First-principles data

When the Ta-Ag compound TaAg2 in I4/mmm (at 9 GPa) is calculated with DFT (PBEsol), the volume per atom is 15.9 Å^3/atom.